formula, symmetry, functional, remark, result, experimental value
C6H10O3, "P3_2, No. 145", PET-OMat-S+D3(BJ) (machine-learned potential), -, lowest optical phonon at the zone centre (negative if imaginary) -33.39 cm⁻¹, -
GeC, "P6_3/mmc, No. 194", r2SCAN+rVV10, -, lowest optical phonon at the zone centre (negative if imaginary) 51.83 cm⁻¹, -
Co5VTa4, "P4/mmm, No. 123", MACE-MPA-0 (machine-learned potential), -, lowest optical phonon at the zone centre (negative if imaginary) 40.13 cm⁻¹, -
Cr7V, "I4/mmm, No. 139", HSE06, -, lowest optical phonon at the zone centre (negative if imaginary) 200.2 cm⁻¹, -
TiNbAl6, Cmmm, PET-OMAD-S (machine-learned potential), -, lowest optical phonon at the zone centre (negative if imaginary) 117.5 cm⁻¹, -
ferroelectric LiNbO3, R3c, PBEsol, -, lowest optical phonon at the zone centre (negative if imaginary) 148.2 cm⁻¹; mean electronic relative permittivity 5.483; long-wavelength refractive index (mean over directions) 2.342; birefringence (extraordinary less ordinary index) -0.036, "electronic permittivity = 4.5 (single crystal, at 1060 nm, square of refractive index at 1.06 um), refractive index = 2.31 (average), size of the birefringence = 0.09 (single crystal, at 589 nm)"
Pt9MnNb2, "P4/mmm, No. 123", PET-OMat-S (machine-learned potential), -, lowest optical phonon at the zone centre (negative if imaginary) 59.83 cm⁻¹, -
MoW4Nb, "C2/m, No. 12", PBEsol, -, lowest optical phonon at the zone centre (negative if imaginary) 153.0 cm⁻¹, -
Cr5CuSe8, "F-43m, No. 216", MACE-MPA-0 (machine-learned potential), -, lowest optical phonon at the zone centre (negative if imaginary) 78.02 cm⁻¹, -
ScBN2, "R3m, No. 160", PET-OMAD-S (machine-learned potential), -, lowest optical phonon at the zone centre (negative if imaginary) -177.1 cm⁻¹, -
Bi2Tl2Ca, "Cmcm, No. 63", PET-MAD-S 1.6 (machine-learned potential), doubtful: it relaxed to a cell whose proportions differ from the given one's by over 8%, lowest optical phonon at the zone centre (negative if imaginary) 15.96 cm⁻¹, -
Pt2NiAgAl6, P3m1, MACE-MPA-0 (machine-learned potential), -, lowest optical phonon at the zone centre (negative if imaginary) 65.49 cm⁻¹, -
AlCuTi, "Imma, No. 74", PBEsol, -, lowest optical phonon at the zone centre (negative if imaginary) 109.0 cm⁻¹, -
Ni7PtPdFe3, "Pmmm, No. 47", EAM (force field), -, lowest optical phonon at the zone centre (negative if imaginary) 84.01 cm⁻¹, -
Mo5Zr, "Cmmm, No. 65", PBEsol, -, lowest optical phonon at the zone centre (negative if imaginary) 176.5 cm⁻¹, -
Bi2CoLa4, "P2_1/m, No. 11", SevenNet-l3i5 (machine-learned potential), doubtful: it relaxed to a cell whose proportions differ from the given one's by over 8%, lowest optical phonon at the zone centre (negative if imaginary) 29.16 cm⁻¹, -